Calculated properties

[ωB97M-V//ωB97X-D3(BJ)] gas-phase dissociative electron attachment e⁻ + MoCl5(SMe) → MoCl4(SMe)⁻ + Cl (remark: not checked against measurements; far from the other functionals; spin-contaminated): thermochemical threshold energy at 0 K = -2.88 eV
[PBE0-D3(BJ)//ωB97X-D3(BJ)] electron-attachment-induced fragmentation of vapor-phase Ta(O)H into TaO⁻ and neutral H (remark: not checked against measurements; a ground state's spin is unsure): thermochemical threshold energy at 0 K = 1.71 eV
[PBE0-D3(BJ)//ωB97X-D3(BJ)] gas-phase dissociative ionization e⁻ + MoOCl(OiPr) → MoCl(OiPr) + O⁺ + 2 e⁻ (remark: not checked against measurements): thermochemical threshold energy at 0 K = 20.35 eV
[ωB97M-V//ωB97X-D3(BJ)] electron-attachment-induced CO loss from gas-phase Ru(CO)2(PH3) giving Ru(CO)(PH3)⁻ (remark: not checked against measurements): thermochemical threshold energy at 0 K = 0.84 eV
[r2SCAN-D4//ωB97X-D3(BJ)] gas-phase electron-impact dissociative ionization e + SF6 → SF5⁺ + F + 2e (remark: not checked against measurements): thermochemical threshold energy at 0 K = 14.01 eV
[B2GP-PLYP-D3(BJ)//ωB97X-D3(BJ)] electron-attachment-induced fragmentation of vapor-phase ZnCl(NiPr2) into Zn(NiPr2)⁻ and neutral Cl (remark: not checked against measurements): thermochemical threshold energy at 0 K = 3.38 eV
[B2GP-PLYP-D3(BJ)//ωB97X-D3(BJ)] gas-phase dissociative electron attachment e⁻ + Rh(EtCp)(C2H4) → Rh(C2H4) + EtCp⁻ (remark: not checked against measurements): thermochemical threshold energy at 0 K = 1.85 eV
[r2SCAN-D4//ωB97X-D3(BJ)] gas-phase dissociative ionization e⁻ + HfCp2Cl → HfCp2⁺ + Cl + 2 e⁻ (remark: not checked against measurements): thermochemical threshold energy at 0 K = 10.81 eV